DFT results

HSE run on YAcNa2S4 in #10, 3 GPa finished: lattice constant a = 6.864 Å, lattice constant b = 4.099 Å, lattice constant c = 7.132 Å, density = 4.323 g/cm³, mean distance to the nearest neighbour = 2.806 Å, shortest distance from Y to its first shell of neighbours = 2.735 Å
PBEsol+SOC run on YLaAg2Se4 in #10, same cell size and shape as Na2LaYSe4 finished: theoretical smallest direct gap = 1.705 eV
GGA-PBEsol run on Cu2CdPbS2Se2 in Fmm2 finished: bulk modulus = 63 GPa
GGA-PBEsol run on Sc2PBi in P63/mmc, +0.5% biaxial strain in the (11-20) plane finished: density of states within about 0.2 eV of the Fermi level = 0.662 states/eV per atom, energy relative to the unstrained cell = 0.113 meV/atom, mean in-plane stress, positive in tension = 0.216 GPa
mTASK run on InKRb2I3Br in #6 finished: theoretical band gap = 5.0 eV
GGA-PBEsol run on CsRbLi2Te2 in P4mm finished: formation energy = -1.1 eV/atom
GGA-PBEsol run on AgLiS in #216 (remark: doubtful: the gap is so narrow that the bands may be inverted) finished: electron effective mass = 0.05 m_e
SevenNet-0 (machine-learned potential) run on BaO in #216 finished: volume = 28 Å³/atom
SevenNet-l3i5 (machine-learned potential) run on PbBaC4N4S4 in #5 (remark: without LO-TO splitting) finished: highest zone-center phonon = 2048 cm-1
r²SCAN run on AuPtCa2P2 in #187 finished: density of states within about 0.2 eV of the Fermi level = 0.236 states/eV per atom
r²SCAN run on BiSrCsBr6 in #149 finished: lowest optical phonon at the zone centre (negative if imaginary) = 13.83 cm⁻¹, mean electronic relative permittivity = 2.890, long-wavelength refractive index (mean over directions) = 1.700, birefringence (extraordinary less ordinary index) = -0.093
r²SCAN run on AlLiCs2Cl6 in #225, under biaxial strain of +1.5% in the (111) plane (remark: without LO-TO splitting) finished: highest zone-center phonon = 325 cm-1
r²SCAN run on SbAlO3 in R3m finished: density = 5.723 g/cm³, mean distance to the nearest neighbour = 1.890 Å, lattice constant a = 5.397 Å, lattice constant c = 6.789 Å, mean distance from the Sb site to its 6 nearest neighbours = 2.440 Å
r²SCAN run on NbS in #187, under biaxial strain of +1% in the (10-10) plane finished: lowest optical phonon at the zone centre (negative if imaginary) = 340.4 cm⁻¹
r²SCAN run on AgSbS3 in #63 finished: density = 4.855 g/cm³, mean distance to the nearest neighbour = 2.386 Å, lattice constant a = 3.880 Å, lattice constant b = 13.70 Å, lattice constant c = 8.382 Å, mean distance from S to its nearest neighbour = 2.244 Å
PET-OMAD-S (machine-learned potential) run on W3V in P4/mmm finished: volume = 15 Å³/atom